Calculated properties

neutral complex [Sr(C₃H₂O₄)(H₂O)₆] in water, square antiprismatic, singlet, ligand bound by 2 carboxyl O; ligand, in any protonation state: malonate / ωB97M-V/SMD//B3LYP-D4 with no outer waters / Sr IAO atomic charge: 1.78 e / intrinsic atomic orbital charge on the malonate ligand: -1.83 e / mean IAO partial charge on the H₂O ligands: 0.01 e / net atomic charge of the most positive H from IAO population analysis: 0.424 e